First-principles data

| formula | symmetry | functional | result |
|---|---|---|---|
| Na2ZnO2 | P21/c | the study of doping limits (r2SCAN, against HSE06's band edges) | CBM energy minus n-type Fermi-level pinning energy -0.34 eV; p-type Fermi level limit above E$_v$ 0.51 eV |
| AgCu15Si8Se16S8 | P1 | r2SCANh | magnetization M 0.0 μB/atom |